RhCl(PF₃)₂* + Al(CH₃)₂* -> Al(CH₃)₂Cl* + Rh(PF₃)₂* on Al/Rh-terminated RhAl (110) by optB88-vdW//rev-vdW-DF2 (remark: the same calculation in rev-vdW-DF2 missed its lab check; only an estimate, as no saddle converged; the top lies below the separated reactants or products) => E_act vs. separately adsorbed reactants -0.44 eV
the reaction Cu(P(CH3)3)(acac)* + H* → Cu(P(CH3)3)* + Hacac* on Cu(111), Hacac: acetylacetone (enol), acac: acetylacetonate by r2SCAN+rVV10//rev-vdW-DF2 (remark: the same calculation in rev-vdW-DF2 missed its lab check; the path may rise further; only an estimate, as no saddle converged) => E_act vs. separately adsorbed reactants 1.08 eV
surface reaction RhCl* + H* = Rh* + HCl* on the (211) facet of Rh by r2SCAN+rVV10//rev-vdW-DF2 (remark: the same calculation in rev-vdW-DF2 missed its lab check; freeing the products takes more than this barrier; only an estimate, as no saddle converged; the slab's lower magnetic state isn't used; a reactant or product has no intact minimum) => E_act vs. separately adsorbed reactants 2.09 eV
elementary step CH₂C(O)CHC* + O* → CHC(O)CHC* + OH* on Mo(110) by optB88-vdW//rev-vdW-DF2 (remark: the same calculation in rev-vdW-DF2 missed its lab check) => E_act vs. separately adsorbed reactants 1.67 eV
reaction H2O* + O* → 2 OH* on Ru(0001) precovered with 11.8 O per nm², 1.02 nm² of surface per periodic cell by RPBE//rev-vdW-DF2 (remark: the layer rearranges into a higher form than its reference, and a lower one may exist) => E_act vs. separately adsorbed reactants 1.21 eV
conversion of Mo(NH₂)F₃* and H* to Mo(NH₂)F₂* and HF* on the mixed Mo–N termination of β-Mo₂N(001) by r2SCAN+rVV10//rev-vdW-DF2 (remark: the same calculation in rev-vdW-DF2 missed its lab check; may include the slab's own magnetism) => E_act vs. separately adsorbed reactants 2.42 eV
the reaction Ti(NH)Cl3* + H* → Ti(NH)Cl2* + HCl* on N/Ti-terminated TiN(100) by optB88-vdW//rev-vdW-DF2 (remark: the same calculation in rev-vdW-DF2 missed its lab check; only an estimate, as no saddle converged; a reactant or product has no intact minimum) => E_act vs. separately adsorbed reactants 2.83 eV
reaction Ti(CH3)2Cp2* + H* → Ti(CH3)Cp2* + CH4* on Si-terminated C54-TiSi2(111) by rev-vdW-DF2 (remark: this method missed its lab check) => E_act vs. separately adsorbed reactants 0.95 eV
the reaction SiI* + H* → HI* + Si* on Co/Si-terminated CoSi(100) by rev-vdW-DF2 (remark: this method missed its lab check; the saddle is mainly another motion than the bond's breaking; the top lies below the separated reactants or products) => E_act vs. separately adsorbed reactants 1.15 eV
the reaction Ir(Cp)* + O* → Ir(cyclo[CCHCHCHCH])* + OH* on Ir(211) by optB88-vdW//rev-vdW-DF2 (remark: the same calculation in rev-vdW-DF2 missed its lab check) => E_act vs. separately adsorbed reactants 1.22 eV
the reaction Al(CH3)2Cl2* + TiCl3* → Ti(CH3)Cl3* + Al(CH3)Cl2* on Al-terminated γ-TiAl(110) by rev-vdW-DF2 (remark: this method missed its lab check; the saddle is only one stage's, and another may be higher; DFT didn't follow the whole path; the saddle is mainly another motion than the bond's breaking) => E_act vs. separately adsorbed reactants 0.69 eV
surface reaction RuCl₄(ads) + SiH₃(ads) → RuCl₃(ads) + SiH₃Cl(ads) on the Ru/Si-terminated (110) surface of CsCl-type RuSi by optB88-vdW//rev-vdW-DF2 (remark: the same calculation in rev-vdW-DF2 missed its lab check; the saddle is only one stage's, and another may be higher; DFT didn't follow the whole path) => E_act vs. separately adsorbed reactants 0.61 eV
elementary step WCl₂* + H* → WCl* + HCl* on W(110) by optB88-vdW//rev-vdW-DF2 (remark: the same calculation in rev-vdW-DF2 missed its lab check; only an estimate, as no saddle converged) => E_act vs. separately adsorbed reactants 2.72 eV
the reaction CH3C(O)CHC(CH2)O* + O* → CH2C(O)CHC(CH2)O* + OH* on Co(0001) by r2SCAN+rVV10//rev-vdW-DF2 (remark: the same calculation in rev-vdW-DF2 missed its lab check; the barrier may be too low, as DFT didn't follow the whole path) => E_act vs. separately adsorbed reactants 0.99 eV
the reaction TiBr4* + SiH3* → TiBr3* + SiH3Br* on Si-terminated TiSi(210) (axes b < c < a) by rev-vdW-DF2 (remark: this method missed its lab check; a lower minimum lies just before the saddle) => E_act vs. separately adsorbed reactants 0.75 eV
the reaction Ta(N(CH3)2)4(NH2)* + H* → Ta(N(CH3)2)3(NH2)* + HN(CH3)2* on N-terminated ε-TaN(10-11) by rev-vdW-DF2 (remark: this method missed its lab check; a much lower path may exist) => E_act vs. separately adsorbed reactants 2.84 eV